Crystal, System, Method, Remark, Biaxial strain Δa/a0 of the CuInP2Se6 sheet [%], Magnitude of the electrostatic potential step across a lone CuInP2Se6 layer on this lattice [V], Biaxial strain Δa/a0 of the WS2 sheet [%]
heterostructure of monolayer WS2 on polar monolayer CuInP2Se6, "2×2 on 1×1 cells, the polar layer strained to fit", r²SCAN+rVV10, not checked against measurements, -1.08, 0.376, 0.00